Calculated properties

Calculations on TiO2 in the rutile structure with Sn occupying 2 of the Ti sites in 8 formula units (one quasi-random supercell, fully relaxed lattice, P1 symmetry, parent rutile axes a ≤ b) with PBEsol (remark: the same calculation in r2SCAN+rVV10 missed its lab check; functionals disagree on how polar it is; the cell is polar, so this may be a frozen ferroelectric's response; undoped rutile TiO2 comes out much too soft) yield a soft-mode frequency ωs in the a direction of 42 1/cm, a soft-mode frequency along the b axis of 42 1/cm, a soft-mode frequency along the c axis of 183 1/cm, a soft-mode share of the a-axis lattice permittivity of 0.42, a soft-mode dielectric strength normalised to the sum over all polar phonons (E ∥ b) of 0.43 and a soft-mode dielectric strength normalised to the sum over all polar phonons (E ∥ c) of 0.16.
Calculations on TiO2 in its anatase form ((112) epilayer, biaxial strain +0.5%, SG C2/c, parent anatase axes, a ≤ b) with LDA (remark: the same calculation in r2SCAN+rVV10 missed its lab check; r2SCAN+rVV10 missed a lab check of how strain shifts anatase's soft mode) yield a soft-mode frequency ωs in the a direction of 238 1/cm, a soft-mode frequency along the b axis of 238 1/cm, a soft-mode frequency along the c axis of 344 1/cm, a soft-mode share of the a-axis lattice permittivity of 0.40, a soft-mode dielectric strength normalised to the sum over all polar phonons (E ∥ b) of 0.40 and a soft-mode dielectric strength normalised to the sum over all polar phonons (E ∥ c) of 1.
With r2SCAN+rVV10, we obtain for Mg/Sb co-substituted rutile TiO2 (1 Mg and 2 Sb per 8 f.u., each replacing one Ti) (most stable arrangement identified, unstressed, Imm2 (No. 44), ideal rutile frame with a ≤ b) (remark: this method missed its lab check; the cell is polar, so this may be a frozen ferroelectric's response; undoped rutile TiO2 comes out much too soft) a soft-mode frequency ωs in the a direction of 51 1/cm, a soft-mode frequency along the b axis of 51 1/cm, a soft-mode frequency along the c axis of 166 1/cm, a soft-mode share of the a-axis lattice permittivity of 0.63, a soft-mode dielectric strength normalised to the sum over all polar phonons (E ∥ b) of 0.63 and a soft-mode dielectric strength normalised to the sum over all polar phonons (E ∥ c) of 0.14.
With LDA, we obtain for anatase TiO2 co-doped with 1 La and 1 P on Ti sites per 8 formula units (lowest-energy config. found, stress σ = 0, s.g. P1, ideal anatase axes a ≤ b) (remark: the same calculation in r2SCAN+rVV10 missed its lab check; the anatase cell is probably only metastable; the anatase cell is partly reconstructed) a soft-mode frequency ωs in the a direction of 120 1/cm, a soft-mode frequency along the b axis of 196 1/cm, a soft-mode frequency along the c axis of 74 1/cm, a soft-mode share of the a-axis lattice permittivity of 0.10, a soft-mode dielectric strength normalised to the sum over all polar phonons (E ∥ b) of 0.10 and a soft-mode dielectric strength normalised to the sum over all polar phonons (E ∥ c) of 0.23.
With PBEsol, we obtain for Sr-site-substituted SrTiO3 in the perovskite structure (3 Ba per 4 f.u.) (lowest arrangement found, (111) film clamped to the lattice of SrRuO3, space group Pm, pseudocubic axes a ≤ b ≤ c) (remark: the same calculation in r2SCAN+rVV10 missed its lab check; for one orientation of the dopants; the cell is polar, so this may be a frozen ferroelectric's response; r2SCAN+rVV10 missed a lab check of how strain shifts anatase's soft mode; omits the quantum motion that keeps real SrTiO3 non-polar) a soft-mode frequency ωs in the a direction of 158 1/cm, a soft-mode frequency along the b axis of 160 1/cm, a soft-mode frequency along the c axis of 160 1/cm, a soft-mode share of the a-axis lattice permittivity of 0.46, a soft-mode dielectric strength normalised to the sum over all polar phonons (E ∥ b) of 0.11 and a soft-mode dielectric strength normalised to the sum over all polar phonons (E ∥ c) of 0.11.
With r2SCAN+rVV10, we obtain for a TiO2/ZrO2 superlattice (rutile phase, (101) stacking) (2/1 cation-layer period, stress-free, P21/c symmetry, axes of the parent rutile cell) (remark: this method missed its lab check; the rutile cell can't hold a distortion that may lower it; undoped rutile TiO2 comes out much too soft) a soft-mode frequency ωs in the a direction of 172 1/cm, a soft-mode frequency along the b axis of 64 1/cm, a soft-mode frequency along the c axis of 78 1/cm, a soft-mode share of the a-axis lattice permittivity of 0.63, a soft-mode dielectric strength normalised to the sum over all polar phonons (E ∥ b) of 0.28 and a soft-mode dielectric strength normalised to the sum over all polar phonons (E ∥ c) of 0.35.
With PBEsol, we obtain for perovskite SrTiO3 ((001) film at -2% biaxial strain, space group I4cm, pseudocubic axes a ≤ b) (remark: the same calculation in r2SCAN+rVV10 missed its lab check; the cell is polar, so this may be a frozen ferroelectric's response; r2SCAN+rVV10 missed a lab check of how strain shifts anatase's soft mode; omits the quantum motion that keeps real SrTiO3 non-polar) a soft-mode frequency ωs in the a direction of 89 1/cm, a soft-mode frequency along the b axis of 89 1/cm, a soft-mode frequency along the c axis of 141 1/cm, a soft-mode share of the a-axis lattice permittivity of 0.12, a soft-mode dielectric strength normalised to the sum over all polar phonons (E ∥ b) of 0.12 and a soft-mode dielectric strength normalised to the sum over all polar phonons (E ∥ c) of 0.34.
Calculations on rutile TiO2 with 2 Ga_Ti and 1 V_O per 8-f.u. cell (lowest-energy ordering identified, epitaxial (001) film strained biaxially by +2%, P1, parent rutile axes with a ≤ b) with PBEsol (remark: the same calculation in r2SCAN+rVV10 missed its lab check; the cell is polar, so this may be a frozen ferroelectric's response; r2SCAN+rVV10 missed a lab check of how strain shifts anatase's soft mode; undoped rutile TiO2 comes out much too soft) yield a soft-mode frequency ωs in the a direction of 74 1/cm, a soft-mode frequency along the b axis of 59 1/cm, a soft-mode frequency along the c axis of 136 1/cm, a soft-mode share of the a-axis lattice permittivity of 0.44, a soft-mode dielectric strength normalised to the sum over all polar phonons (E ∥ b) of 0.46 and a soft-mode dielectric strength normalised to the sum over all polar phonons (E ∥ c) of 0.25.